Simulation summary

NaNiUS4 (sodium nickel uranium sulfide) (space group P21/m, #11) was studied in r²SCAN, where its unsigned on-site spin magnetic moment (Ni, w/ SOC) equals 1.00 μB and its unsigned on-site spin magnetic moment (U, w/ SOC) equals 1.43 μB. Li2DyNpO6 (space group R-3) was studied in HSE06 (remark: 4f levels left out), where its calculated smallest direct gap equals 3.15 eV, its calculated band gap including spin-orbit coupling equals 2.79 eV and its calculated smallest same-k valence-to-conduction gap with SOC equals 2.83 eV.